First-principles data

[DFT-PBEsol] interstitial O at the Σ5 (310)[001] symmetric tilt grain boundary in fcc Cu, one O atom per 0.20 nm² of boundary, pulled along its normal at 0 K with the lateral lattice held, 40-site bicrystal 3.6 Å across at its narrowest with boundaries 12 Å apart, strain counted from the clean bicrystal's length, tension positive (remark: not fully relaxed): tensile stress at 24% strain = 8.8 GPa